At the PBE0 level, 2-MnP4 in P-1 shows a magnetic moment of 0.00 μB/atom.
At the optB86b-vdW level, B2 AlRu shows a magnetic moment of 0.00 μB/atom.
According to optB86b-vdW, Eu3S4 in I-43d has a magnetic moment of 2.71 μB/atom.
At the BLYP level, rutile FeF2 in P42/mnm (remark: in its own antiferromagnetic order) shows a magnetic moment of 0.00 μB/atom. Experiment gives FeF2 (amorphous) a saturation moment per atom of 1.3 μB (film, approximate; saturated at high field, below 21 K, magnetization).
According to HSEsol, EuKPSe$_4$ in P2$_1$/m, No. 11 has a magnetic moment of 1.00 μB/atom.
According to BLYP, FeLa$_4$Sb$_2$Se$_{10}$ in Pbcm, No. 57 (remark: in its own antiferromagnetic order) has a magnetic moment of 0.00 μB/atom.
At the PBE level, LaNiO2 in P4/mmm (remark: in its own antiferromagnetic order) shows a magnetic moment of 0.00 μB/atom.
According to MS2, Pt in Fm$\bar{3}$m, No. 225 has a magnetic moment of 0.00 μB/atom.
According to HSE06+D3, Fe$_4$CaSb$_{12}$ skutterudite (remark: in its own antiferromagnetic order) has a magnetic moment of 0.00 μB/atom.
At the BEEF-vdW level, spinel V$_2$CuS$_4$ shows a magnetic moment of 0.43 μB/atom.
According to r²SCAN+D4, α-Sm in R$\bar{3}$m, No. 166 (remark: in its own antiferromagnetic order; 4f moments left out) has a magnetic moment of 0.00 μB/atom.
According to LAK, vaesite (NiS$_2$) (remark: in its own antiferromagnetic order) has a magnetic moment of 0.00 μB/atom.